{"formula": "Co2Ga2Sn", "sg": "P-3m1", "xc": "GGA-PBEsol", "electronic density of states near the Fermi level (within about 0.4 eV) [states/eV per atom]": 0.738}
{"formula": "Y4Ag3Zn", "sg": "P4/mmm", "case": "Sn substituting for Zn, 1 in 4", "xc": "HSE12s", "electronic density of states near the Fermi level (within about 0.4 eV) [states/eV per atom]": 0.621}